DFT results

r²SCAN predicts that orthorhombic hafnium zirconium antimonide (HfZr₂Sb₃) (Cmcm) has a μ_Hf of 0.03 μB and a μ_Zr of 0.04 μB. r²SCAN gives Eu2TcH6 (Fm-3m) a μ_Eu of 6.52 μB and a μ_Tc of -0.21 μB. r2SCAN+rVV10 predicts that RbAmS2 (R-3m) has a μ_Am of 5.88 μB and a μ_S of -0.12 μB. r²SCAN predicts that orthorhombic lithium americium oxide (LiAm₂O₃) (Immm) has a μ_Am of 5.76 μB. r²SCAN predicts that tetragonal Ni-Pt-Ag compound NiPt₅Ag₂ (I4/mmm) has a μ_Ni of 1.08 μB. r²SCAN gives triclinic CuGa₂GeO₆ (P1) a μ_Cu of 0.69 μB. r2SCAN+rVV10 predicts that monoclinic manganese vanadium sulfide (MnVS₄) (C2/m) has a μ_Mn of 3.09 μB and a μ_V of 1.18 μB. r²SCAN gives monoclinic RuP₃O₉ (P2₁/c) a μ_Ru of 0.64 μB.